Computed values

## PtFeSi4 in R-3m, (11-20) face, 7.6-Å-thick slab
LDA results
remark: doubtful
electronic DOS in a window of about ±0.2 eV centered on the Fermi energy: 0.514 states/eV per atom

## NiPdSi2 in P2_1/m, (010) face, 6.8-Å-thick slab
GGA-PBE results
electronic DOS in a window of about ±0.2 eV centered on the Fermi energy: 0.401 states/eV per atom

## AgSe in F-43m, (110) face, 8.4-Å-thick slab
GGA-PBE results
electronic DOS in a window of about ±0.2 eV centered on the Fermi energy: 0.916 states/eV per atom

## In, (10-11) film, about 12 Å thick
PBE+rVV10L results
remark: doubtful: the k-mesh, or the interpolation on it, may be too coarse
electronic DOS in a window of about ±0.2 eV centered on the Fermi energy: 0.500 states/eV per atom

## CdAg2Li in Fm-3m, (110) face, 9.1-Å-thick slab
r²SCAN results
remark: doubtful
electronic DOS in a window of about ±0.2 eV centered on the Fermi energy: 0.396 states/eV per atom

## La2PI2 in P-3m1, nanosheet, number of layers: 1
optB88-vdW results
electronic DOS in a window of about ±0.2 eV centered on the Fermi energy: 0.361 states/eV per atom

## Cu3Au-type Ir3Nb, (111) face, 4.5-Å-thick slab
GGA-PBE results
electronic DOS in a window of about ±0.2 eV centered on the Fermi energy: 1.260 states/eV per atom

## L12 ScAl3 in Pm-3m, (111) surface, 11.8 Å film
GGA-PBE results
electronic DOS in a window of about ±0.2 eV centered on the Fermi energy: 0.469 states/eV per atom

## In2SbBi in P4mm, sheet, 1 layer
rVV10 results
remark: doubtful
electronic DOS in a window of about ±0.2 eV centered on the Fermi energy: 0.363 states/eV per atom

## PdTeSe in P3m1, (11-20) face, 7.9-Å-thick slab
GGA-PBEsol results
electronic DOS in a window of about ±0.2 eV centered on the Fermi energy: 0.549 states/eV per atom

## PdPtGe2 in Pmc2_1, (010) face, 6.1-Å-thick slab
GGA-PBEsol results
electronic DOS in a window of about ±0.2 eV centered on the Fermi energy: 0.485 states/eV per atom

## TiWV2 in Fm-3m, (110) face, 8.7-Å-thick slab
GGA-PBEsol results
electronic DOS in a window of about ±0.2 eV centered on the Fermi energy: 1.596 states/eV per atom